First-principles data

cubic tungsten in Im3̄m, Y substituting for W at a ⟨100⟩ edge dislocation, dislocation with b = ⟨100⟩ lying along ⟨011⟩ in the (011) slip plane, defect–image distance 8.9 Å along the line; DFT-PBEsol (remark: the same calculation in r2SCAN missed its lab check); binding energy to the dislocation (positive = attractive) 2.92 eV
splitting of surface-bound Si₃H₈ into adsorbed SiH₃SiHSiH₃ and one hydrogen adatom on the silicon-terminated (110) face of Mo₃Si precovered with 7.4 bromine atoms per square nanometer, in-plane cell area 1.35 nm²; rev-vdW-DF2 (remark: this method missed its lab check on clean surfaces' barriers; the saddle has no imaginary mode on a rigid slab; it binds differently on the clean surface); transition-state destabilization relative to the clean surface, both energies referenced to the gas (positive = less stable) 2.31 eV
Ta(110) (clean surface), C atom (bonded to 3 H and Si; one of 3 alike) of intact adsorbed SiMe3(NMe2), surface coverage 0.81 nm⁻²; RPBE ΔSCF on r2SCAN+rVV10 geometries (remark: not checked against measurements; the hole is probably overscreened in this small cell; a charge-transfer final state, so the main line may lie higher); core-level C 1s binding-energy shift (relative to C bonded to 3 H and Si in gaseous SiMe3(NMe2), after adding the adsorbate-free surface's work function) 0.24 eV
a-In-Ga-O (cation ratio In:Ga = 1:5), Ga atom (bonded to 4 O; 2.46 Å from the defect) at interstitial H (charge -1; as a hydroxyl; nearest metals Ga at 2.5 Å, Ga at 2.5 Å, Ga at 2.6 Å, Ga at 2.6 Å and Ga at 2.9 Å); LAK on r2SCAN geometries (remark: such values missed their lab check; a learned potential made the glass; metals trap two of the electrons, and in HSE06 such forms are almost never as stable as charge +1; includes a lasting rearrangement of the glass); ⁷¹Ga NMR quadrupolar coupling parameter C_Q 30.1 MHz
Co in place of one N atom in the top plane of the TiN(100) surface, Co relaxes off the site; rev-vdW-DF2 (remark: this method missed its lab check on pure metals; a lower state may have been missed); substitution energy (Co taken from ferromagnetic solid Co, N returned to gaseous NH3 minus 3/2 H2) 3.31 eV
a-In-Zn-O (cation ratio In:Zn = 1:2), O atom (bonded to 1 In and 3 Zn; 3.62 Å from the defect) at an O vacancy holding one H (charge -1; as H on metal; the missing O was bonded to 2 In and 2 Zn; nearest metals In at 1.9 Å, Zn at 2.1 Å, Zn at 2.1 Å, In at 2.2 Å and Zn at 3.5 Å); DFT (r2SCAN) (remark: not checked against measurements; a learned potential made the glass; it may ionize in a larger cell; metals trap two of the electrons, and in HSE06 such forms are almost never as stable as charge +1; without the cell's charged background, about 0.2 eV higher per unit of positive charge; with the core hole its sign may differ); O 1s XPS binding energy shift (initial-state approximation) referenced to the mean of all O sites in the defect-free film 0.38 eV; change in the atom's initial-state O 1s binding energy on introducing the defect 0.02 eV
rutile SnO2 in P42/mnm, Fe on Sn's site, net spin 3 μB at charge +1 and 4 μB at charge 0; DD-r2SCAN (remark: such barriers missed their lab check, and real ones can be far lower); activation barrier for capture of an electron at charge +1, Marcus model 1.68 eV; Marcus barrier height for hole trapping at the defect with charge 0 0.00 eV
Si(100)-(2×1), with one F on each dimer atom, reacted HCOOH (inserted into a surface Si-Si bond), coverage 0.85 per nm²; r2SCAN on r2SCAN+rVV10 geometries (remark: other products may be lower); E_vac(with adsorbate) − E_vac(without adsorbate) -0.76 eV
Pd2Al3 in P-3m1, free-standing 0.84 nm thick (11-20) film, 4 atomic layers; PBEsol on rescaled r2SCAN geometries (remark: not checked against measurements); energy per atom relative to the bulk crystal at 0 K 0.358 eV per atom; surface excess energy based on nominal area at 0 K 1.53 J/m2
bare (001) surface of monoclinic HfO₂, C atom (bonded to H, O and 2 C) of intact adsorbed AlMe2(OiPr), surface coverage 0.95 nm⁻²; HSE06 ΔSCF on r2SCAN+rVV10 geometries (remark: its lab check passed, but had no case like this; the surface is metastable, as it has a lower form; at best metastable, as a reacted form is lower; a bond of the surface opens); EB(C 1s) (adsorbate-free surface E_vac = 0, calibrated to one experimental line) 292.19 eV
Sb monomer on Rh(110); DFT-PBEsol; ΔE for adatom–surface atom exchange 0.869 eV
β-Si₃N₄ (0001) with surface densities of 6.0 nm⁻² for NH₂ and 6.0 nm⁻² for NH, C atom (in a molecule with no bond to the surface; bonded to H and 2 C; one of 5 alike) of intact adsorbed SiPh(OMe)3, surface coverage 0.67 nm⁻²; PBEsol ΔSCF on r2SCAN+rVV10 geometries (remark: its lab check passed, but had no case like this; less sure, as electrons probably drifted into a level that the hole pulls down); EB(C 1s) (adsorbate-free surface E_vac = 0, calibrated to one experimental line) 289.44 eV
Si-N bond breaking by 2 HF (aqueous, Si3N4 cluster model Si(NH₂)₂(OH)-N(SiH₃)₂), 3 additional explicit water molecules, 1 M preassociated etchant, associative pathway; ωB97M-V/SMD//B3LYP-D4 (remark: this method missed its lab check); relative electronic energy of intermediate 3 (adduct, separated reactants as zero) -202.3 kJ mol⁻¹; E(TS4) − E(separated reactants), 2 H transfers -119.2 kJ mol⁻¹; ΔE_elec of adduct IM4 relative to the isolated reactants -125.8 kJ mol⁻¹; electronic energy of transition state 5 (H transfer) vs. separated reactants -115.9 kJ mol⁻¹; electronic energy change from the separated reactants to the fifth intermediate (an adduct) -134.4 kJ mol⁻¹; Eel(TS6) − Eel(separated reactants) for Si-N cleavage -127.2 kJ mol⁻¹
elementary step CH₃CH₂I* ⟶ C₂H₅* + I* on an Ir(111) surface precovered with hexafluoroacetylacetonate at 1.9 nm⁻², 1.61 nm² cell, hfac: hexafluoroacetylacetonate; harmonic transition-state theory on rev-vdW-DF2 (remark: this method missed its lab check on clean surfaces' barriers; any barrier to entering the layer is left out; further bonds break past the saddle); log₁₀ of the reaction probability per gas-surface collision at 300 °C, without blocking by the layer 0.0
amorphous mixed oxide of indium, gallium and zinc in the atomic proportions 5:1:3, O atom (bonded to 1 In and 2 Ga; 3.53 Å from the defect) at interstitial H (charge +1; as a hydroxyl; nearest metals In at 2.6 Å, In at 2.6 Å, In at 2.7 Å, In at 2.7 Å and In at 2.8 Å); LAK on r2SCAN geometries (remark: such values missed their lab check; a learned potential made the glass); C_Q(¹⁷O) -3.99 MHz
B4 zinc oxide, vacancy–gallium defect pair (V(O)–Ga(Zn)), total magnetization (μB): 0 for q = +3, 1 for q = +2, metastable minimum for q = +3; DD-r2SCAN (remark: one charge is never the lowest (negative U); the pair isn't bound at some charges; such barriers missed their lab check, and real ones can be far lower); classical activation energy for hole capture at charge +2, from the CC diagram 0.01 eV
cubic aluminum arsenide in F4̄3m, recoil event initiated on the aluminum sublattice, 144-atom cell, T = 0 K, struck atom bound to 4 As atoms, initial momentum tilted about 3° from [100] and 53° from the direction of a bonding partner, As atom 4.3 Å forward along the recoil axis at a lateral offset of 1.8 Å; r2SCAN molecular dynamics; maximum PKA displacement at a recoil energy of 20.6 eV 4.86 angstrom; maximum PKA displacement at a recoil energy of 22.6 eV 5.76 angstrom; maximum PKA displacement at a recoil energy of 24.8 eV 5.83 angstrom
aqueous cleavage of the Si-O bond of Si(CH=CH2)(CH3)2-OSiH3 (a cluster model of a silylated oxide or low-k film) by F⁻, extra explicit waters: 3, etchant: 1 M, mechanism: associative; PBE0-D3(BJ)/SMD//B3LYP-D4 (remark: this method missed its lab check); free energy of the pre-reaction complex with respect to the isolated reactants at 25 °C 33.9 kJ mol⁻¹; G_rel of the 1st TS (forming Si–F bond, 25 °C, zero at separated reactants) 93.4 kJ mol⁻¹; Gibbs free energy change for forming the intermediate adduct from the separated reactants at 25 °C 79.7 kJ mol⁻¹; ΔG(isolated reactants → transition state 2) for cleavage of the Si–O bond at 25 °C 80.1 kJ mol⁻¹; ΔG of the product complex vs. separated reactants (25 °C) 55.9 kJ mol⁻¹
amorphous In-Zn oxide (In:Zn = 2:1), O atom (bonded to 4 In; 3.89 Å from the defect) at an O vacancy holding two H (charge +2; as one H on metal and a hydroxyl; the missing O was bonded to 2 In and 2 Zn; nearest metals Zn at 2.2 Å, In at 2.2 Å, Zn at 2.3 Å, In at 2.6 Å and In at 2.9 Å); LAK on r2SCAN geometries (remark: such values missed their lab check; a learned potential made the glass; includes a lasting rearrangement of the glass; the sign means little, as η is near 1); C_Q(¹⁷O) 1.03 MHz
GaN (P63mc) with Mn on 2.78% of the Ga sites (1.2×10²¹ cm⁻³), periodic array of neutral dopants, at the undoped r2SCAN lattice, site symmetry 3m, no spin-orbit coupling; LAK on r2SCAN geometries (remark: not checked against measurements); doping-induced valence-band-edge shift ΔEv for the lowest split component (majority spin) -0.103 eV; spectral weight of the lowest level of the split valence band edge (majority spin) 81 %; energy of the second-lowest majority-spin VBM-derived level relative to the undoped VBM 1.261 eV; VBM spectral weight in the second lowest of its split levels (majority spin) 15 %
triclinic Ge₄SeS₃ in P1̄, tin atom occupying a sulfur lattice site (Sn(S)), chemically ordered alloy, 2i site, 3 Ge neighbors, mean bond length 2.43 Å; DD-RSH-CAM (remark: this charge state isn't settled); nearest-neighbour distance dNN of Sn (neighbour: Ge), charge +3 2.73 angstrom; off-center displacement of Sn (charge state +3) 1.76 angstrom; nearest-neighbour distance dNN of Sn (neighbour: Ge), charge 0 2.68 angstrom; off-center displacement of Sn (charge state 0) 0.06 angstrom; nearest-neighbour distance dNN of Sn (neighbour: Ge), charge -1 2.68 angstrom; off-center displacement of Sn (charge state -1) 0.20 angstrom
Sn substituted at the W position in non-crystalline Ni₅₅W₄₅, average over sites; RPBE on r2SCAN geometries (remark: not checked against measurements; a learned potential made the glass; only 1 site gave a value; sites were chosen for an easy hop of the host's atom); binding energy to a neighboring W vacancy (positive = attractive) 0.62 eV; migration barrier into a neighboring W vacancy 0.16 eV
gas-phase dissociative electron attachment e⁻ + W(vtms)(CO)4 → W(vtms)(CO)3⁻ (rearranged) + CO, vtms: vinyltrimethylsilane; ωB97M-V//ωB97X-D3(BJ) (remark: not checked against measurements); thermochemical threshold Eth(0 K) 0.03 eV
H-covered (110) surface of diamond, neutral N atom on C's site, A = 1.07 nm² per surface cell; rev-vdW-DF2//r2SCAN+rVV10 (remark: r2SCAN+rVV10 missed its lab check; a carrier lies partly on the slab's underside; its electronic state is in doubt; the deep dopant isn't neutral, so it depends on that reference); surface segregation energy from the fifth atomic layer (negative if favorable) -0.38 eV; E_seg from atomic layer 5 to atomic layer 2 (negative if favourable) -0.10 eV; seg. energy (5th → 3rd atomic plane, negative if the 3rd is preferred) -0.04 eV; segregation energy to the fourth atomic layer, referenced to the fifth layer (negative if favorable) -0.01 eV; segregation energy from the fifth atomic layer to the top atomic layer, with that site's H gone to the gas as ½ H2 (negative if favourable) -2.19 eV
intermediate IM2 in the attack of H₃PO₄ on Sn(OH)₃-OSn(OH)₃ (a molecular model of SnO₂) leading to Sn–O cleavage in water, no further explicit waters, etchant at 1 mol/L, a path on which the metal first binds the new group; at this point: with the bond whole and a new group other than water on the metal; B3LYP-D4/C-PCM; Sn-O bond distance (bond to the leaving group) 2.177 angstrom
RuSi in Pm-3m, Pt on Ru's site; RPBE on r2SCAN geometries (remark: not checked against measurements; may not be converged with the cell's size); solution energy of Pt relative to bulk Pt and bulk Ru 1.23 eV
4-layer stack of H-MoTe2 in AbA BcB CbC AcA stacking, stacking notation starts at the bottom, capitals mark anions; rev-vdW-DF2 (remark: not checked against measurements; sensitive to the choice of valence shells); areal binding energy per interlayer interface 23.21 meV Å⁻²
amorphous In-Ga-Zn oxide (In:Ga:Zn = 3:2:1), O atom (bonded to 2 In and 1 Ga; 3.47 Å from the defect) at interstitial H (charge +1; as a hydroxyl; nearest metals Ga at 2.4 Å, Zn at 2.7 Å, In at 2.7 Å, Ga at 2.8 Å and In at 3.2 Å); DFT (r2SCAN) (remark: such values missed their lab check; a learned potential made the glass); C_Q(¹⁷O) 5.33 MHz; ηQ 0.43
substitutionally F-doped Zn₂SnO₄ (P₄₁₂₂) (3.12% of O sites, 1.5×10²¹ cm⁻³), periodic array of neutral dopants, site beside 3 Zn and 1 Sn, at the undoped r2SCAN lattice, site symmetry 1; DFT (r2SCAN) (remark: not checked against measurements; another form is close in energy, and other methods may prefer it); mean radius R1 of the first coordination shell of F 2.225 angstrom; smallest interatomic separation between F and its nearest neighbors (NN) 2.121 angstrom; d_max(F–NN) 2.364 angstrom; displacement of the F atom from its ideal lattice site 0.13 angstrom; average distance from the original host atom to its nearest neighbors before substitution 2.042 angstrom; average linear lattice expansion if the cell were free to relax 0.382 %
Pd(111) with one Pd atom 2.3 Å below the surface replaced by Nb; r2SCAN+rVV10 on rescaled rev-vdW-DF2 geometries (remark: the same calculation in rev-vdW-DF2 missed its lab check on pure metals); energy to replace one palladium atom with niobium using the elemental solids as reservoirs -3.28 eV; segregation energy relative to the equivalent site 4.5 Å below the surface (negative if this site is favored) -0.29 eV
first transition state in the aqueous cleavage of the Si-C bond of SiF3-C≡CH (a cluster model of a low-k film, as made or after a plasma) by acid hydrolysis with H3O⁺, 3 further explicit waters, etchant at 1 mol/L, associative path; at this point: Si-O forms and 2 H transfers; B3LYP-D4/C-PCM; Si-C bond distance (bond to the leaving group) 1.822 angstrom; modulus of the imaginary frequency ωi 349 cm^-1; Si-O distance (forming bond) 1.898 angstrom; attack angle relative to the bond to the leaving group 87 deg
Mo(110) (clean), band of the bend of CH bonded to two C and two Mo (mixed with the C-C stretch of CH bonded to two C and two Mo; C-C stretch of CH bonded to two C and Mo; the 2nd highest in wavenumber of 7 such; one mode per cell) at the reacting site before the step C5H5* → C5H4* + H* (earlier: Cp is adsorbed alone), in-plane cell area of 1.1 nm²; r2SCAN+rVV10 (remark: such values missed their lab check in r2SCAN+rVV10); vibrational frequency in the harmonic approximation 1289 cm^-1